compound  case  functional  position of the slab's highest occupied electronic level after the step and loss of any gaseous product (vacuum level set to zero) [eV]  position of the slab's lowest empty electronic level after the step and loss of any gaseous product (vacuum level set to zero) [eV]  outward surface dipole change per cell from before to after the step, with any gas-phase product removed [e Å]
α-cristobalite SiO2(101) with 4.9 single silanols per nm²  etch step (*CH2)Si(CH3)3 + H2O(g) → *CH3 + Si(CH3)3(OH)(g) (H2O breaking the last Si-C back bond), 1.63 nm² cell  r2SCAN+rVV10  -7.98  -1.35  0.00